Calculated properties

Ga2PAs (R-3m); r2SCAN; cell volume per atom: 21.7 Å³/atom
Ag2MoBr6, neutral Mo-on-Ag antisite (Mo_Ag) in a sheet, 36-atom simulation cell; HSE06; work function Φ: 6.64 eV
Pt2In3 (P-3m1), As substituting for Pt, 1 in 12; SevenNet-l3i5 (machine-learned potential); substitution energy E_sub: 1.62 eV
Rb4BeP2, slab cut parallel to the (11-20) plane, roughly 9 angstroms thick, using the ordered phase's crystallographic axes, outermost beryllium atoms replaced by tin; vdW-DF3-opt1 (remark: doubtful: the gap is so narrow that the bands may be crossed or inverted); theoretical lowest direct band-gap energy E_dir: 0.144 eV
TiAg2Al, slab cut parallel to the (110) plane, ~8 Å thick, outermost Ti replaced by Nb; r2SCAN; work function Φ: 4.37 eV
CsAgTeCl6(11-20) (P312), thickness t = 3.5 Å; LDA; electron affinity (EA): 5.82 eV
Mg6LaSc (P4/mmm), Zr substitutional on Sc (Zr_Sc), site fraction 1/4; HSE06 (remark: doubtful: it includes the strain energy of another functional's geometry); substitution energy E_sub: 0.57 eV
ordered Hf0.5Ti0.5Si2 (Pmma); LDA (remark: doubtful: it includes the strain energy of another functional's geometry); formation enthalpy: -0.67 eV atom⁻¹
La8PtAs3Te4 (R-3m), S substitutional on Te (S_Te) (site 1 of 2), site fraction 1/8; HSE03; D(E) averaged from about 0.4 eV below to about 0.4 eV above EF: 0.504 states/eV per atom
Nb3Ru4Al (P4/mmm), (110) surface, 6.5 Å film; HSE06; theoretical band gap: 0.00 eV
Hf3ZrC2N2 (R3m), (11-20) surface, 8.1 Å film; HISS; work function Φ: 2.93 eV
ordered GaSe0.5S0.5 (R3m), 2D slab, 1 layer thick; rev-vdW-DF2; direction-averaged hole mass mh (harmonic mean): 2.991 mₑ
BaRu2AsP (I4mm); HSE06; D(E) averaged from about 0.4 eV below to about 0.4 eV above EF: 0.262 states/eV per atom
CsRb3Ca2H8 (Amm2); PBEsol; electron band mass: 0.77 mₑ
CaPt2GeSi (P4/nmm); r2SCAN; cell length a: 4.279 angstrom; c-axis lattice parameter: 9.869 angstrom
Mg2LaNbN4 (Pmn2_1), Ba substitutional on La (Ba_La), site fraction 1/4; PBEsol; net spin magnetic moment per cell: 1 μB; maximum local spin moment: 0.156 μB
titanium dioxide-II (Pbcn), Mn substitutional on Ti (Mn_Ti), site fraction 1/8; r²SCAN+rVV10; net spin magnetic moment per cell: 3 μB; maximum local spin moment: 2.602 μB
TmRe2 (P63/mmc), Mn substituting for Re (6-fold site), 1 in 24; PBEsol; substitution energy E_sub: 0.47 eV
Cs2PbZn2S4 (C2/m), (010) surface, 4.0 Å film; HSE06; theoretical lowest direct band-gap energy E_dir: 3.009 eV
KLiPdCl6(11-20) (P312), thickness t = 6.3 Å; HLE16; electron affinity (EA): 7.18 eV
Nb3Ni5Sb5(1 0 0) (C2), thickness t = 4.6 Å; PBEsol; theoretical band gap: 0.00 eV
Ba2CaSeO6 (Fm-3m), Sb substituting for Ca, 1 in 4; SCAN+rVV10 (remark: doubtful: the moment doesn't fit the electron count, so bands are partly filled on this k-mesh); net spin magnetic moment per cell: 0.555 μB; maximum local spin moment: 0.034 μB
In2SnBr2I2 (P-1), neutral Sn-on-In antisite, 35-atom cell, from the pure elements; r2SCAN (remark: doubtful: it includes the strain energy of another functional's geometry); E_form: 1.53 eV
Nb8Au(1 0 0) (I4/mmm), thickness t = 19.3 Å; r2SCAN; D(E) averaged from about 0.2 eV below to about 0.2 eV above EF: 1.015 states/eV per atom